Calculations on Sc2InGaN4 (Amm2) (-3.6% uniaxial strain along [100]) with r2SCAN yield a computed smallest direct gap of 2.284 eV.
With PBEsol, we obtain for MgTaIr2 (Fm-3m) an average DOS within approximately ±0.2 eV of the Fermi level of 0.921 states/eV per atom, an average electron speed at the Fermi level of 3.153 10⁵ m/s, a direction-averaged Drude plasma frequency of 4.609 eV and a ⟨ρλ⟩ (orientational average) of 9.144 10⁻¹⁶ Ω m².
Calculations on orthorhombic WRuAl2 intermetallic (Amm2) with r2SCAN yield an atomic volume of 14.5 Å³/atom.
Calculations on Ca3WO6 (C2/m) with PBEsol yield a modulus of rigidity (Hill average) of 56.23 GPa, a Young's modulus (Voigt–Reuss–Hill average) of 146.9 GPa, a Poisson's ratio (Hill) of 0.307, a longitudinal acoustic velocity (polycrystalline average) of 6.263 km s⁻¹ and a speed of sound (shear waves, polycrystal) of 3.308 km s⁻¹.
With r²SCAN+D3(BJ), we obtain for hexagonal zirconium(IV) telluride (P63mc) (same cell size and shape as TiTe2) an average DOS within approximately ±0.2 eV of the Fermi level of 0.337 states/eV per atom.
With r2SCAN, we obtain for V2CSn MAX phase an atomic volume of 13.5 Å³/atom.
Calculations on CaCdO2 (P3121) with PBEsol0+SOC (remark: without LO-TO splitting) yield a highest optical phonon frequency at Γ of 543 cm⁻¹.
With r2SCAN, we obtain for monoclinic CdRbClBr2 (P21/m) ((001) in-plane biaxial strain of -1.5%) an atomic volume of 32.1 Å³/atom.
With PET-OMat-S (machine-learned potential), we obtain for monoclinic Cd2GaAl2 intermetallic (P2/m) a formation energy from the elements of 0.13 eV/atom.
With r2SCAN, we obtain for 3R-niobium disulphide ((0001) in-plane biaxial strain of -1%) an average DOS within approximately ±0.2 eV of the Fermi level of 0.880 states/eV per atom and an average electron speed at the Fermi level of 2.298 10⁵ m/s.
Calculations on AlLaSn (P4/nmm) with PBEsol yield a K0 of 61 GPa.
Calculations on K2PbSb2 (Ibam) with SCAN (remark: doubtful: it includes the strain energy of another functional's geometry) yield a formation energy from the elements of -0.33 eV/atom.
With PET-OMat-S (machine-learned potential), we obtain for tetragonal NiAg2GeS4 (I-4) an atomic volume of 21.0 Å³/atom.
Calculations on cubic ZnSrBaTeO6 (F-43m) with r2SCAN (remark: without LO-TO splitting) yield a highest optical phonon frequency at Γ of 732 cm⁻¹.
With rMS-RPBEl, we obtain for tetragonal TiAgAl6 intermetallic (P4/mmm) an atomic volume of 16.3 Å³/atom.
With r2SCAN, we obtain for tetragonal Nb5VSn2 intermetallic (P-4m2) a formation energy from the elements of -0.18 eV/atom.